| Crystal | System | Functional | Remark | Result |
|---|---|---|---|---|
| W(110)/Al0.67Sc0.33N(0001)/Pt(111) capacitor, listed top to bottom, with wurtzite Al0.67Sc0.33N, short-circuited | 8 cation planes thick, ordered alloy with zigzag chains of the rarer cation, fcc Pt and bcc W strained to fit the film, abrupt single-domain model, polarized away from the top interface | HSE06 band edges on the r2SCAN+rVV10 line-up | this method missed its lab check; an electrode reconstructed | electron SBH at the interface on the tail side of the polarization vector 1.36 eV; electron barrier height for polarization directed toward the interface 2.56 eV; hole barrier Φh at the interface with negative bound polarization charge 2.96 eV; Φp (P pointing toward the interface) 1.76 eV |
| Pt(111)/w-Al0.67Sc0.33N(0001)/Pt(111) capacitor in short circuit | 8 cation planes thick, ordered alloy (minority cations in zigzag chains), epitaxially strained fcc Pt, ideally abrupt interfaces, single polar domain, Sc replacing 100% of the film's outermost cations at the top interface, P down, away from the top interface | RPBE on r2SCAN+rVV10 geometries | the same calculation in HSE06 missed its lab check | electron SBH at the interface on the tail side of the polarization vector 2.05 eV; electron barrier height for polarization directed toward the interface 1.87 eV; hole barrier Φh at the interface with negative bound polarization charge 0.77 eV; Φp (P pointing toward the interface) 0.95 eV |
| (001)-oriented polar orthorhombic HfO2 (space group Pca2_1) between short-circuited titanium-terminated TiC(111) electrodes | monodomain film of 8 cation layers, rocksalt TiC electrodes strained to the film lattice, sharp interfaces, P relative to cubic fluorite | LDA on r2SCAN+rVV10 geometries | the same calculation in HSE06 missed its lab check; the film became distorted at an interface | electron SBH at the interface on the tail side of the polarization vector 0.88 eV; electron barrier height for polarization directed toward the interface 0.44 eV; hole barrier Φh at the interface with negative bound polarization charge 3.38 eV; Φp (P pointing toward the interface) 3.82 eV |
| tetragonal P4mm PbTiO3(001) ferroelectric capacitor with Ag(001) electrodes under short-circuit boundary conditions | thickness 16 cation planes, TiO2 at the lower interface and PbO at the upper, fcc Ag at the film's in-plane lattice constant, abrupt interfaces, one domain, P↑ pointing at the top interface | r2SCAN+rVV10 | the same calculation in HSE06 missed its lab check; the electrode is strained by up to 5.0%; sensitive to the k-mesh; a band edge is near the Fermi level in r2SCAN+rVV10, so carriers may spill into the film | electron SBH at the interface on the tail side of the polarization vector 1.10 eV; electron barrier height for polarization directed toward the interface 0.18 eV; hole barrier Φh at the interface with negative bound polarization charge 0.90 eV; Φp (P pointing toward the interface) 1.82 eV |
| slab of hexagonal wurtzite ZnO(0001) in contact on both sides with the N-terminated surface of short-circuited MoN(0001) electrodes | ferroelectric: 8 cation layers, single domain, electrodes: NiAs-type MoN strained to the ferroelectric, interfaces: abrupt | LDA on r2SCAN+rVV10 geometries | the same calculation in HSE06 missed its lab check; an electrode reconstructed; carriers spilled into the film in r2SCAN+rVV10, so barriers and fields reflect a pinned band edge, not the interface | electron SBH at the interface on the tail side of the polarization vector 0.98 eV; electron barrier height for polarization directed toward the interface 0.47 eV; hole barrier Φh at the interface with negative bound polarization charge -0.22 eV; Φp (P pointing toward the interface) 0.30 eV |
| (100) slab of the tetragonal P42/nmc polymorph of ZrO2 between short-circuited Rh(110) capacitor plates | 8 cation planes, film clamped to the polar phase's lattice, pseudocubic indices, fourfold axis in-plane along the polar phase's long axis, fcc Rh strained to the film, abrupt single-domain model | HSE06 band edges on the r2SCAN+rVV10 line-up | this method missed its lab check | average electron Schottky barrier of the top and bottom interfaces 2.21 eV; hole injection barrier averaged over the top and bottom electrodes 3.54 eV |
| NiAl(001)/PbTiO3(001)/NiAl(001) capacitor (P4mm film, Ni-terminated electrodes) under short-circuit boundary conditions | 16-cation-plane film, TiO2-terminated at the bottom and PbO-terminated at the top, NiAl (CsCl type) strained to the film in-plane lattice, sharp interfaces, single domain, polarization up, toward the top electrode | HSE06 band edges on the r2SCAN+rVV10 line-up | this method missed its lab check | electron SBH at the interface on the tail side of the polarization vector 1.50 eV; electron barrier height for polarization directed toward the interface 0.93 eV; hole barrier Φh at the interface with negative bound polarization charge 1.43 eV; Φp (P pointing toward the interface) 1.99 eV |
| (001)-oriented polar orthorhombic Hf0.5Zr0.5O2 (space group Pca2_1) between short-circuited boron-terminated TiB2(0001) electrodes | ferroelectric: ordered alloy, 8 cation layers, single domain, electrodes: AlB2-type TiB2 strained to the ferroelectric, interfaces: abrupt, polarization reference: cubic fluorite | r2SCAN+rVV10 | the same calculation in HSE06 missed its lab check | electron barrier height for polarization directed toward the interface 3.01 eV; Φp (P pointing toward the interface) 1.66 eV |
| IrAl(001)/PbZr0.5Ti0.5O3(001)/IrAl(001) capacitor (P4mm film, Ir-terminated electrodes) under short-circuit boundary conditions | 17 cation planes thick, ending in PbO, ordered alloy, CsCl-type IrAl strained to fit the film, abrupt single-domain model | PBEsol with a finer k-mesh on r2SCAN+rVV10 geometries | the same calculation in HSE06 missed its lab check; the electrode is strained by up to 5.7% | electron SBH at the interface on the tail side of the polarization vector 1.01 eV; electron barrier height for polarization directed toward the interface 1.06 eV; hole barrier Φh at the interface with negative bound polarization charge 1.38 eV; Φp (P pointing toward the interface) 1.33 eV |
| polar Pca2_1 Hf0.5Zr0.5O2(001) slab between the (110) faces of two molybdenum electrodes shorted together | 8 cation planes thick, ordered alloy, bcc Mo strained to fit the film, single domain, polarization counted from cubic fluorite, with In in place of all the outermost cations and 1/2 O removed for each outermost cation at its top interface, polarized away from the top interface | PBEsol on r2SCAN+rVV10 geometries | the same calculation in HSE06 missed its lab check; an interface reacted | electron SBH at the interface on the tail side of the polarization vector 2.94 eV; electron barrier height for polarization directed toward the interface 1.16 eV; hole barrier Φh at the interface with negative bound polarization charge 0.97 eV; Φp (P pointing toward the interface) 2.75 eV |
| (001)-oriented polar orthorhombic ZrO2 (space group Pca2_1) between short-circuited titanium-terminated TiN(111) electrodes | 8 cation planes thick, rock-salt TiN strained to fit the film, abrupt single-domain model, polarization counted from cubic fluorite, with 1/2 N added for each outermost cation at its top interface, polarized toward the top interface | r2SCAN+rVV10 | the same calculation in HSE06 missed its lab check | electron SBH at the interface on the tail side of the polarization vector 0.92 eV; electron barrier height for polarization directed toward the interface 0.51 eV; hole barrier Φh at the interface with negative bound polarization charge 3.50 eV; Φp (P pointing toward the interface) 3.91 eV |
| tetragonal P4mm BaTiO3(001) ferroelectric capacitor with Al(001) electrodes under short-circuit boundary conditions | 17 cation planes thick, ending in BaO, fcc Al strained to fit the film, started as one domain, polarity named as it started | LDA on r2SCAN+rVV10 geometries | the same calculation in HSE06 missed its lab check; the film split into two opposed domains, so its polarization and field are only means; an electrode reconstructed; sensitive to spin; carriers spilled into the film in r2SCAN+rVV10, so barriers and fields reflect a pinned band edge, not the interface; rough, as the potential in the film isn't linear | electron SBH at the interface on the tail side of the polarization vector -0.41 eV; electron barrier height for polarization directed toward the interface -0.43 eV; hole barrier Φh at the interface with negative bound polarization charge 2.14 eV; Φp (P pointing toward the interface) 2.15 eV |